Computed values

Crystal	Space group	System	Functional	Theoretical E_gap [eV]
MoWO6	No. 143	2:2 superlattice	hybrid DFT (HSE06)	3.51
PbZnSeTe	-	sheet, two layers, turned 180°, Se over Zn	HISS	1.69
Cr4CoRh	No. 216	1:1 superlattice	hybrid DFT (HSE06)	0.00
WB4	Immm	-	hybrid DFT (HSE06)	0.00